First-principles data

At the rev-vdW-DF2 level, solid Sr(C5Me5)2(thf)2 (molecular crystal, space group C2/c, 4 formula units per primitive cell) shows a lowest optic mode frequency at the Brillouin-zone centre of 18 cm^-1.